compound	symmetry	system	functional	computed width of the largest electronic gap close to EF [eV]	computed energy separation between the highest filled and lowest empty states [eV]
Lu2Ge2O7	C2/m	neutral Lu monovacancy (V_Lu), 33-atom supercell	r2SCAN-L	3.262	0.000